Q: What does vdW-DF-cx give for monoclinic PbSnS₃ (C2/m, monoclinic)?
A: The lowest zone-centre optic mode frequency (negative when imaginary) is -58.11 1/cm.